DFT results

| Compound | Space group | Method | Density of states N(E) averaged over approximately E_F ± 0.2 eV [states/eV per atom] | Average electron speed at the Fermi level [10⁵ m/s] |
|---|---|---|---|---|
| Sr₂N (strontium subnitride) | R3̄m | PBE+D3(BJ) | 0.342 | 4.424 |